First-principles data

## a-InGaZnO₄, O atom (neighbours Zn at 1.94 Å (which has 4 O), Zn at 2.08 Å (6 O), In at 2.10 Å (6 O), Zn at 2.13 Å (5 O)), quenched, defect-free, sample ID 7, 1 eV broadening applied, energy calibrant: measured ZnO peak
r2SCAN with a full core hole results
remark: such values missed their lab check; a learned potential made the glass
leading-edge position of the O K-edge XAS at σ_abs = 0.25 Mb: 531.54 eV
O K-edge XAS centroid (528–548 eV): 538.66 eV
O K-edge XAS peak position (1st of 4 peaks): 533.7 eV
absorption peak position E_peak at the O K edge (peak 2 of 4): 535.8 eV
energy of the 3rd of 4 peaks in the O K-edge XAS spectrum: 541.4 eV
O K-edge NEXAFS peak position (4th of 4): 544.2 eV

## fcc Cu(111)/C (7.5 atoms/nm²)/fcc Cu(111) interface, sequence given from the bottom, parallel close-packed rows, twinned leads
DFT (PBEsol) results
remark: the same calculation in r2SCAN missed its lab check; an idealized interface; a lower structure may exist
separation energy per unit area at the weakest plane: 2.69 J/m2

## Si [Fd-3m], interstitial F at the 30° Shockley partial, Burgers vector 1/6⟨112⟩, line along ⟨110⟩, glide plane (111), core structure: glide set, with its core atoms paired along the line, one defect per 15.4 Å of line
DFT (r2SCAN) results
remark: this method missed its lab check
binding energy to the dislocation (positive = attractive) for a mid-gap Fermi level, charge state -1 at the core and +1 in the bulk: 1.01 eV
Eb to the dislocation (q = +1, Eb > 0 attractive): 0.77 eV
Eb to the dislocation (q = -1, Eb > 0 attractive): 1.36 eV

## bond-breaking step that turns adsorbed CHCCHCC into adsorbed CCCHCC plus hydrogen adatom on Al/Co-terminated CoAl(110)
rev-vdW-DF2 results
remark: not checked against measurements
reaction energy for separately adsorbed reactants and products: 0.23 eV